Simulation summary

When Ga5Fe2Hf4 [P2/m, monoclinic] is calculated with r2SCAN, the Hf 5d contribution to N(EF) in states per eV per Hf atom is 0.57, the Fe 3d contribution to N(EF) in states per eV per Fe atom is 0.69, the Ga 4s contribution to N(EF) in states per eV per Ga atom is 0.025 and the Ga 4p contribution to N(EF) in states per eV per Ga atom is 0.27.
We ran r2SCAN on SnCu2 [P4/nmm, tetragonal] and found that its Cu 3d contribution to N(EF) in states per eV per Cu atom is 0.098, its Sn 5s contribution to N(EF) in states per eV per Sn atom is 0.071 and its Sn 5p contribution to N(EF) in states per eV per Sn atom is 0.49.
When BaRb6I8 [Fm-3m, cubic] is calculated with r²SCAN+rVV10, the ΔE(VB1–VB2) is 0.00 eV.
When NbTi2Zr [P4/mmm, tetragonal] is calculated with r2SCAN, the absorptive part of the interband relative permittivity at 0.5 eV is 67, the absorptive part of the interband relative permittivity at 0.75 eV is 54, the absorptive part of the interband relative permittivity at 1 eV is 53, the absorptive part of the interband relative permittivity at 1.25 eV is 38, the absorptive part of the interband relative permittivity at 1.5 eV is 28 and the absorptive part of the interband relative permittivity at 2 eV is 17.
We ran r²SCAN+rVV10 on ordered Rb2KSb0.5As0.5 [P-6m2, hexagonal] and found that its E_f is -0.49 eV per atom.
When Zn4Pd3 [Immm, orthorhombic] is calculated with r2SCAN, the Pd–Zn nearest-neighbor distance is 2.62 Å and the shortest Zn–Zn distance is 2.62 Å.
When Cu2BiTe2 [P6_3/mmc, hexagonal] is calculated with r²SCAN+rVV10, the calculated Eg^SOC is 0.00 eV.
When Ga4AuRhY2 [Amm2, orthorhombic] is calculated with r2SCAN, the yttrium 4d occupation number per atom is 2.1, the mean energy of the filled yttrium 4d states measured from the Fermi level is -2.57 eV, the rhodium 4d occupation number per atom is 8.4, the mean energy of the filled rhodium 4d states measured from the Fermi level is -2.35 eV, the gold 5d occupation number per atom is 9.4 and the mean energy of the filled gold 5d states measured from the Fermi level is -5.54 eV.
When MnTlSe2 [R-3m, rhombohedral] is calculated with r2SCAN, the N(EF) including spin-orbit coupling is 0.33 per eV per atom.
We ran r2SCAN on In2Pt3Pd3 [Pmmm, orthorhombic] and found that its DOS at EF is 0.81 per eV per atom.
We ran r2SCAN on Ag6SeSF2 [P1, triclinic] and found that its ΔE(VB1–VB2) is 0.50 eV.
When Tl2Mn3Br8 [C2/m] is calculated with r²SCAN+U+rVV10, the thallium 6s occupation number per atom is 2.0, the normalized first moment of the occupied Tl 6s projected density of states about the VBM is -3.63 eV, the thallium 6p occupation number per atom is 0.8, the manganese 3d occupation number per atom is 5.2, the normalized first moment of the occupied Mn 3d projected density of states about the VBM is -3.36 eV and the bromine 4p occupation number per atom is 5.5.